With LC-ωPBE-D3(BJ)/SMD//B3LYP-D4, we obtain for the aqueous cleavage of the Hf-O bond of Hf(OH)3-OSi(OH)3 (a cluster model of a silicate of Hf) by acid hydrolysis with H3O⁺ (hydrolytic pathway, 1 M etchant, 3 added explicit waters) (remark: this method missed its lab check; includes the metal's uptake of water; the metal may hold too few waters; forms with a further bridge, which can be much lower, were left out) a G(TS) − ΣG(isolated reactants) for Hf–O bond cleavage at 25 °C of -0.2 kJ/mol.